Pca2_1 ZrO₂ (011) slab in vacuum (8 cation layers), bulk P along [001], H₂O surface density of 1 per 38 Å² on each of the two faces by r2SCAN+rVV10 (remark: not checked against measurements; it may have no barrier to the lower form; only metastable) -> deviation of the cation interplanar spacing d_1,2 from its bulk value (planes indexed from the surface with positive polarization charge) -18.7 %, deviation of the cation interplanar spacing d_2,3 from its bulk value (planes indexed from the surface with positive polarization charge) 11.1 %, deviation of the cation interplanar spacing d_3,4 from its bulk value (planes indexed from the surface with positive polarization charge) -3.7 %, deviation of the cation interplanar spacing d_4,5 from its bulk value (planes indexed from the surface with positive polarization charge) 5.6 %, deviation of the cation interplanar spacing d_5,6 from its bulk value (planes indexed from the surface with positive polarization charge) -5.2 %, deviation of the cation interplanar spacing d_6,7 from its bulk value (planes indexed from the surface with positive polarization charge) 7.6 %
Pca2_1 Hf₀.₅Zr₀.₅O₂ (110) slab in vacuum (8 cation layers), spontaneous polarization along c, Hf/Zr/Hf/Zr plane sequence, top and bottom surfaces each with 1 HCl added per 37 Å² by r2SCAN+rVV10 (remark: not checked against measurements) -> percent change in the distance between cation planes 1 and 2 with respect to the bulk (counting inward from each surface and averaging the two) -7.8 %, percent change in the distance between cation planes 2 and 3 with respect to the bulk (counting inward from each surface and averaging the two) 3.3 %, percent change in the distance between cation planes 3 and 4 with respect to the bulk (counting inward from each surface and averaging the two) -1.9 %, percent change in the distance between cation planes 4 and 5 with respect to the bulk (counting inward from each surface and averaging the two) 1.1 %
a free-standing (101) film of 2 cation layers cut from tetragonal (P42/nmc) HfO2, indexed on a 3.6 × 3.6 × 5.2 Å cell, with 4 H2O taken up on each face per 45 Å² cell by r2SCAN+rVV10 (remark: not checked against measurements; it may have no barrier to the lower form; only metastable) -> percent change in the distance between cation planes 1 and 2 with respect to the bulk (counting inward from each surface and averaging the two) 3.9 %